PBEsol run on polar orthorhombic (Pca21) ZrO2 with Lu on 6.25% of the cation sites and compensating vacancies on 1.56% of the O sites, (001) film at 0% biaxial strain, one quasi-random Zr30Lu2O63 cell, uniform polarization reversal with oxygen crossing the cation planes, through Pbcm (remark: the same calculation in r2SCAN+rVV10 missed its lab check; real films switch at far lower fields) finished: intrinsic coercive field from the path's steepest slope (forward) = 15.9 MV/cm, intrinsic coercive field from the path's steepest slope (backward) = 15.3 MV/cm
r2SCAN run on amorphous In-Ga-O with In:Ga = 1:1, O atom (bonded to 3 In and 1 Ga; to 2 In and 2 Ga without the defect; 4.00 Å from the defect) at an O vacancy with one H 3.2 Å away (charge -1; as H on metal; the missing O was bonded to 1 In and 2 Ga; the metals nearest to the vacant site are In at 1.7 Å, Ga at 1.7 Å, Ga at 2.2 Å, Ga at 2.6 Å and Ga at 3.5 Å) (remark: not checked against measurements; a learned potential made the glass; metals trap two of the electrons, and in HSE06 such forms are almost never as stable as charge +1; includes a lasting rearrangement of the glass; without the cell's charged background, about 0.2 eV higher per unit of positive charge; with the core hole its sign may differ) finished: initial-state O 1s binding-energy shift (relative to its element's mean in the defect-free film) = -0.30 eV, initial-state O 1s binding-energy shift (relative to the same atom without the defect) = -0.44 eV
HISS run on an O vacancy near the interface of HfSiO4 on Si(001), 0.4 Å into the amorphous HfSiO4 from interface 1, the upper (001) face of Si against HfSiO4, total charge 0, reaction: the O vacancy + H2 → 2 H on its cations (remark: one path at one site in one model; not checked against measurements) finished: forward barrier = 0.95 eV, reverse barrier = 1.20 eV, reaction energy (final less initial state) = -0.25 eV
PBEsol on HSE06 geometries run on HfO2 in Pca21, Mg on Hf's site next to Sc on Hf's site, charge 0, spin 1/2, about C1 symmetry, nucleus: Hf with 7 O at 2.05 to 2.21 Å, 2.16 Å from the atom with the most spin (remark: a lower, rearranged state exists; the electron may be partly the host's own; the isotropic part lacks core polarization) finished: isotropic ¹⁷⁷Hf hyperfine coupling a = -14.5 MHz, axial ¹⁷⁷Hf hyperfine coupling b (A∥ = a + 2b) = 0.61 MHz
LDA on r²SCAN+rVV10 geometries run on free-standing α-Al2O3 in the corundum structure (R-3c, (10-10) slab, thickness = 12 cation layers), indexed with a = 4.8 Å, b = 4.8 Å, c = 13.0 Å, 2 × (O → 2 Cl) per 62 Å² surface cell on each side (remark: not checked against measurements) finished: surface energy (mean of both faces, relative to the crystal and free HCl and H2O at 0 K) = 1.6 J/m2, energy relative to the bulk α (corundum, R-3c) phase and free HCl and H2O at 0 K = 248.7 meV per cation, energy change from the bare film (per O replaced by 2 Cl, taking up HCl and giving off H2O, negative if favorable) = -2.006 eV, magnitude of the difference between its faces' vacuum levels = 0.00 eV
r2SCAN run on amorphous indium gallium zinc oxide with an atomic ratio of In:Ga:Zn = 2:3:1, In atom (bonded to 6 O; 2.64 Å from the defect) at an O vacancy (charge +2; the missing O was bonded to 2 In, 1 Ga and 1 Zn; nearest metals In at 2.3 Å, In at 2.6 Å, Zn at 2.7 Å, Ga at 2.7 Å and In at 3.4 Å) (remark: not checked against measurements; a learned potential made the glass; without the cell's charged background, about 0.2 eV higher per unit of positive charge; with the core hole its sign may differ) finished: initial-state In 1s binding-energy shift (relative to its element's mean in the defect-free film) = 0.68 eV, initial-state In 1s binding-energy shift (relative to the same atom without the defect) = 0.01 eV
PBEsol run on alpha-cristobalite SiO2 (101) surface carrying 4.9 × 10¹⁴ single silanols/cm², band of the O-H stretch of weakly hydrogen-bonded OH bonded to Si (the lower in wavenumber of 2 such; 2 modes per cell) at the reacting site before the step O-H* + Mo(NtBu)2(NMe2)2 → O-Mo(NtBu)2(NMe2)* + HNMe2, cell covering 1.6 square nanometres finished: mean length of the stretching bonds = 0.985 Å
LAK on r²SCAN geometries run on amorphous Ga-Zn oxide (Ga:Zn = 1:2), O atom (bonded to 1 Ga and 3 Zn; 3.33 Å from the defect) at an O vacancy (charge +2; the missing O was bonded to 4 Zn; nearest metals Zn at 1.9 Å, Zn at 2.1 Å, Zn at 2.4 Å, Zn at 3.0 Å and Zn at 3.3 Å) (remark: such values missed their lab check; a learned potential made the glass; the sign means little, as η is near 1) finished: quadrupole coupling C_Q of ¹⁷O = 2.90 MHz
HSE06 at r²SCAN's lattice run on 3C-silicon carbide, B_{C}–O_{C} center, 3C polytype, charge state +1, point group Cs finished: mean distance from B to 3 Si neighbours (for the defect's B) = 1.893 Å, mean distance from O to 3 Si neighbours (for the defect's O) = 1.921 Å
r²SCAN+rVV10 run on amorphous InGaZnO4 with 6.9 OH/nm², band of the rock of CH3 bonded to Al (2 modes per cell) at the reacting site before the step O-AlMe(OiPr)* + H2O → O-Al(OH)(OiPr)* + CH4 (earlier: AlMe2(OiPr) monomer binds at O-H and loses Me as CH4), cell covering 1.2 square nanometres (remark: such values missed their lab check in r2SCAN+rVV10; one small patch, and a learned potential made the glass) finished: harmonic wavenumber of the band's lowest mode = 668 cm-1, harmonic wavenumber of the band's highest mode = 675 cm-1
HSE06 on r²SCAN geometries run on amorphous In-Zn-O with In:Zn = 2:1, In atom (bonded to 5 O; to 6 O without the defect; 2.34 Å from the defect) at an O vacancy holding two H (charge +2; as one H on metal and a hydroxyl; the missing O was bonded to 4 In; nearest metals In at 2.1 Å, In at 2.3 Å, In at 2.3 Å, In at 2.7 Å and Zn at 3.7 Å) (remark: such values missed their lab check, which had only other elements; a learned potential made the glass) finished: quadrupole coupling C_Q of ¹¹⁵In = -155 MHz
BEEF-vdW on rev-vdW-DF2 geometries run on bare Ir(111), ordered monolayer of the alcohol C18H38O (R-OH → RO* + ½ H2, R = octadecyl), 3.93 molecules per nm², 1 per cell (remark: not checked against measurements) finished: work function of the uncoated surface = 5.71 eV
LDA run on layered hexagonal (held flat) AlN with Zn on 8.33% of the cation sites and Ge on 8.33% of the cation sites, stress-free, one quasi-random Al40Zn4Ge4N48 cell (remark: not checked against measurements) finished: lattice constant a = 3.280 Å, lattice constant c = 4.190 Å
HSE06 on r²SCAN geometries run on excess Ru atom in non-crystalline La2Hf2O7, EF = Eg/2 above the VBM (remark: not checked against measurements; a learned potential made the glass) finished: most stable charge state = 2 e
r2SCAN run on Ge dangling bond (backed by two Si and one Ge) with P in place of the Ge near the interface of SiO2 on relaxed Si0.5Ge0.5(001), 0.5 angstroms inside the Si0.5Ge0.5 from interface 2 (remark: one site in one model; not checked against measurements) finished: passivation reaction energy (negative if exothermic) exchanging atoms with black P and Ge (Fermi level at mid-gap of Si0.5Ge0.5) = -0.99 eV
rev-vdW-DF2 run on AlH2(N(CH3)3) adsorbed on Al/Cu-terminated θ-CuAl2(101) finished: shortest bond from adsorbate Al to surface Cu = 2.48 Å, shortest bond from adsorbate Al to surface Al = 2.77 Å, shortest bond from adsorbate H to surface Al = 1.80 Å, Al-N bond length within the adsorbate = 2.10 Å, longest C-N bond length within the adsorbate = 1.49 Å, longest Al-H bond length within the adsorbate = 1.73 Å